Simulation summary

transition-state theory on rev-vdW-DF2//r2SCAN+rVV10 run on a-SiO2 slab with 4.1 surface OH per nm², reaction O-H* + SiMe3(NMe2) → O-SiMe3* + HNMe2 (SiMe3(NMe2) = (dimethylamino)trimethylsilane), in-plane cell area 1.45 nm², pressure of the gas 10 Pa (remark: not checked against measurements; one patch of a glass that a learned potential made; the slab has a lower form) finished: Arrhenius activation energy of desorption of the gaseous product (250 °C) = 0.39 eV, log10 of the rate constant of desorption of the gaseous product in s⁻¹ (250 °C) = 12.0
transition-state theory on ωB97M-V//r2SCAN+rVV10 run on a-HfO2 slab with 6.7 surface OH per nm², reaction O-H* + HfI4 → O-HfI3* + HI at a full inhibitor layer of bis(dimethylamino)dimethylsilane (bound by SiMe2(NMe2)2 + H* → SiC4H12N* + C2H7N; 1.7 per nm²), less one molecule per cell,, in-plane cell area 1.19 nm², pressure of the gas 10 Pa (remark: not checked against measurements; one patch of a glass that a learned potential made; other bonds change too; with estimated vibrations) finished: Arrhenius activation energy of desorption of the gaseous product (250 °C) = 0.46 eV, log10 of the rate constant of desorption of the gaseous product in s⁻¹ (250 °C) = 11.1
transition-state theory on ωB97M-V//r2SCAN+rVV10 run on amorphous Al2O3 with 7.2 OH per nm², reaction O-H* + SiH2Cl2 → O-SiH2Cl* + HCl, 1.11 nm² cell, gas at 10 Pa (remark: not checked against measurements; one patch of a glass that a learned potential made; other bonds change too; the slab has a lower form) finished: Arrhenius activation energy of desorption of the gaseous product (250 °C) = 0.37 eV, log10 of the rate constant of desorption of the gaseous product in s⁻¹ (250 °C) = 11.5
transition-state theory on rev-vdW-DF2//r2SCAN+rVV10 run on amorphous Si3N4 with 4.3 NH2 and 4.3 NH per nm², reaction Ru(tmm)(CO)3 → Ru(tmm)(CO)2* + CO (Ru(tmm)(CO)3 = tricarbonyl(trimethylenemethane)ruthenium) at a full inhibitor layer of butylamine (bound by BuNH2 → C4H11N*; 1.7 per nm²), less one molecule per cell,, 1.16 nm² cell, gas at 10 Pa (remark: not checked against measurements; its edge-sharing tetrahedra may be unusually reactive; one patch of a glass that a learned potential made; other bonds change too; the slab has a lower form; with estimated vibrations) finished: Arrhenius activation energy of desorption of the gaseous product (250 °C) = 0.14 eV, log10 of the rate constant of desorption of the gaseous product in s⁻¹ (250 °C) = 12.9